DFT results

| Formula | Symmetry | Case | Theory | Result |
|---|---|---|---|---|
| SrNbO3 | I4/mcm | - | r²SCAN | variation of reflectance R with polarisation at 633 nm 1 points; mean interband contribution to Im ε between 800 and 2500 nm 0.3; ⟨σ_abs⟩/V over the 700–1350 nm band for a small sphere in H₂O 50.2 μm² per μm³; ⟨σ_abs⟩/V over the 400–700 nm band for a small sphere in H₂O 12.2 μm² per μm³ |
| hexagonal Ba3ScTe5 | P6_3/mcm, No. 193 | - | r2SCAN+rVV10 | variation of reflectance R with polarisation at 633 nm 16 points; color coordinate difference a* − b* 2.0 |
| tetragonal CaLiO | P4_2/mmc, No. 131 | - | r²SCAN | variation of reflectance R with polarisation at 633 nm 29 points; color coordinate difference a* − b* -12 |
| trigonal BNSb3 | P321, No. 150 | wavelength: 633, thickness: 10 | GGA-PBEsol | variation of reflectance R with polarisation at 633 nm 5 points; ⟨σ_abs⟩/V over the 400–700 nm band for a small sphere in H₂O 12.2 μm² per μm³; ⟨σ_abs⟩/V over the 700–1350 nm band for a small sphere in H₂O 1.4 μm² per μm³; mean interband contribution to Im ε between 800 and 2500 nm 108.3 |
| Zn4AlO5 | I-4 | - | r²SCAN | variation of reflectance R with polarisation at 633 nm 2 points; mean interband contribution to Im ε between 800 and 2500 nm 0.4; ⟨σ_abs⟩/V over the 700–1350 nm band for a small sphere in H₂O 51.0 μm² per μm³; ⟨σ_abs⟩/V over the 400–700 nm band for a small sphere in H₂O 2.4 μm² per μm³ |
| Li3MgHf8Zr4N16 | P4/mmm | - | r²SCAN | variation of reflectance R with polarisation at 633 nm 32 points; mean interband contribution to Im ε between 800 and 2500 nm 8.3; ⟨σ_abs⟩/V over the 700–1350 nm band for a small sphere in H₂O 22.0 μm² per μm³; ⟨σ_abs⟩/V over the 400–700 nm band for a small sphere in H₂O 17.2 μm² per μm³ |
| Mg3TiWN5 | Cm | - | r²SCAN | variation of reflectance R with polarisation at 633 nm 17 points; mean interband contribution to Im ε between 800 and 2500 nm 4.1; ⟨σ_abs⟩/V over the 700–1350 nm band for a small sphere in H₂O 10.2 μm² per μm³; ⟨σ_abs⟩/V over the 400–700 nm band for a small sphere in H₂O 5.5 μm² per μm³ |
| rhombohedral Li3N6O10Y13 | R-3m, No. 166 | - | r²SCAN | variation of reflectance R with polarisation at 633 nm 71 points; mean interband contribution to Im ε between 800 and 2500 nm 11.2; ⟨σ_abs⟩/V over the 700–1350 nm band for a small sphere in H₂O 30.2 μm² per μm³; ⟨σ_abs⟩/V over the 400–700 nm band for a small sphere in H₂O 12.8 μm² per μm³ |
| cubic CaN2Ta | Fd-3m, No. 227 | - | r²SCAN | variation of reflectance R with polarisation at 633 nm 0 points; mean interband contribution to Im ε between 800 and 2500 nm 16.1; ⟨σ_abs⟩/V over the 700–1350 nm band for a small sphere in H₂O 11.5 μm² per μm³; ⟨σ_abs⟩/V over the 400–700 nm band for a small sphere in H₂O 25.8 μm² per μm³ |
| tetragonal Ag2CaLaO4 | P4/mmm, No. 123 | wavelength: 633, thickness: 10 | GGA-PBEsol | variation of reflectance R with polarisation at 633 nm 18 points; color coordinate difference a* − b* 8.0 |
| Hf3N4H | P4mm | - | r²SCAN | variation of reflectance R with polarisation at 633 nm 1 points; mean interband contribution to Im ε between 800 and 2500 nm 0.9; ⟨σ_abs⟩/V over the 700–1350 nm band for a small sphere in H₂O 32.0 μm² per μm³; ⟨σ_abs⟩/V over the 400–700 nm band for a small sphere in H₂O 8.4 μm² per μm³ |
| tetragonal LiN4Zn5 | P-42m, No. 111 | wavelength: 633, thickness: 10 | r²SCAN | variation of reflectance R with polarisation at 633 nm 2 points |
| trigonal Ge3LaO9Sr2 | P-3m1, No. 164 | - | r2SCAN+rVV10 | variation of reflectance R with polarisation at 633 nm 0 points; mean interband contribution to Im ε between 800 and 2500 nm 0.4; ⟨σ_abs⟩/V over the 700–1350 nm band for a small sphere in H₂O 42.7 μm² per μm³; ⟨σ_abs⟩/V over the 400–700 nm band for a small sphere in H₂O 1.9 μm² per μm³ |
| monoclinic BC2Li3 | C2/m, No. 12 | - | r²SCAN | variation of reflectance R with polarisation at 633 nm 22 points |
| orthorhombic BrGaHfN | Pmmn, No. 59 | - | r2SCAN+rVV10 | variation of reflectance R with polarisation at 633 nm 66 points |
| tetragonal Hf4N15Sc8ZnZr2 | I4/m, No. 87 | - | r²SCAN | variation of reflectance R with polarisation at 633 nm 14 points; color coordinate difference a* − b* 58 |
| Si15C16P | I-43m | - | r²SCAN | variation of reflectance R with polarisation at 633 nm 0 points; mean interband contribution to Im ε between 800 and 2500 nm 0.0; ⟨σ_abs⟩/V over the 700–1350 nm band for a small sphere in H₂O 15.5 μm² per μm³; ⟨σ_abs⟩/V over the 400–700 nm band for a small sphere in H₂O 1.6 μm² per μm³ |
| rhombohedral AlBeC4Zr3 | R3m, No. 160 | - | r2SCAN+rVV10 | variation of reflectance R with polarisation at 633 nm 28 points |
| tetragonal LaO4Sr3 | P4/nmm, No. 129 | - | r²SCAN | variation of reflectance R with polarisation at 633 nm 35 points; mean interband contribution to Im ε between 800 and 2500 nm 4.8; ⟨σ_abs⟩/V over the 700–1350 nm band for a small sphere in H₂O 22.4 μm² per μm³; ⟨σ_abs⟩/V over the 400–700 nm band for a small sphere in H₂O 9.7 μm² per μm³ |
| rhombohedral Ba5Bi6O18 | R3m, No. 160 | - | r²SCAN | variation of reflectance R with polarisation at 633 nm 8 points; mean interband contribution to Im ε between 800 and 2500 nm 5.2; ⟨σ_abs⟩/V over the 700–1350 nm band for a small sphere in H₂O 18.2 μm² per μm³; ⟨σ_abs⟩/V over the 400–700 nm band for a small sphere in H₂O 8.1 μm² per μm³ |
| orthorhombic Ag4Nb3O10Sr2 | Cmmm, No. 65 | - | r2SCAN+rVV10 | variation of reflectance R with polarisation at 633 nm 20 points |
| cubic AlIn2S4 | Fd-3m, No. 227 | - | r²SCAN | variation of reflectance R with polarisation at 633 nm 0 points; mean interband contribution to Im ε between 800 and 2500 nm 2.3; ⟨σ_abs⟩/V over the 700–1350 nm band for a small sphere in H₂O 27.3 μm² per μm³; ⟨σ_abs⟩/V over the 400–700 nm band for a small sphere in H₂O 1.9 μm² per μm³ |
| rhombohedral Cu2Se5Zn3 | R3m, No. 160 | - | r²SCAN | variation of reflectance R with polarisation at 633 nm 5 points; mean interband contribution to Im ε between 800 and 2500 nm 10.2; ⟨σ_abs⟩/V over the 700–1350 nm band for a small sphere in H₂O 23.9 μm² per μm³; ⟨σ_abs⟩/V over the 400–700 nm band for a small sphere in H₂O 7.2 μm² per μm³ |
| indium(II) telluride-II | - | - | r²SCAN | variation of reflectance R with polarisation at 633 nm 0 points |